monoclinic Y3Sc2InN6 (C2/m); hybrid DFT (HSE06); calculated band gap: 1.67 eV